Calculated properties

Compound & Symmetry & Case & Theory & Remark & Result \\
\hline
AgBiBr6Li2 & R3 & (0001) in-plane biaxial strain of +2% & DFT (LDA) & - & strain energy Es 2.649 meV atom⁻¹; direction-averaged in-plane stress σip (positive for tension) 0.834 GPa \\
ZrIn2Ga & I4/mmm & at 0.5 GPa & DFT-PBEsol & - & D(E) averaged from about 0.2 eV below to about 0.2 eV above EF 0.297 states/eV per atom; average Fermi velocity 7.272 10⁵ m/s \\
MgAlSiN3 & P21 & - & DFT-PBEsol & - & εs 9.0 \\
ordered InP0.4As0.2Sb0.4 & R3m & - & PET-MAD-S 1.6 (machine-learned potential) & - & G_Hill 24.35 GPa; Young's modulus (Voigt–Reuss–Hill average) 63.28 GPa; elastic stiffness constant C11 87.62 GPa; elastic stiffness constant C12 35.71 GPa; elastic stiffness constant C13 31.39 GPa; elastic stiffness constant C33 101.0 GPa \\
PdPtSTe3 & P3m1 & - & r²SCAN+D3(BJ) & without LO-TO splitting & maximum zone-center phonon frequency (no LO-TO splitting) 247 cm⁻¹ \\
Al7Pt & C2/m & - & DFT-r2SCAN & - & D(E) averaged from about 0.2 eV below to about 0.2 eV above EF 0.314 states/eV per atom \\
MnFePt & Imm2 & on the lattice of MnFeNi & DFT-r2SCAN & - & computed VBM–CBM gap 0.00 eV \\
Ca2O6ScTa & P4/mmm & - & SevenNet-0 (machine-learned potential) & - & V/N 13.2 Å³ per atom \\
Ta2Nb4Mo3W3 & I4/mmm & - & WC & - & D(E) averaged from about 0.4 eV below to about 0.4 eV above EF 0.747 states/eV per atom \\
Cs4SnPbSb4 & I222 & - & DFT-HSE06 & - & computed VBM–CBM gap 0.93 eV \\
Ru2Ta & Cmmm & - & DFT (LDA) & - & E_form -0.24 eV atom⁻¹ \\
Nb2ZnC & P63/mmc & - & DFT-PBEsol & - & V/N 14.2 Å³ per atom \\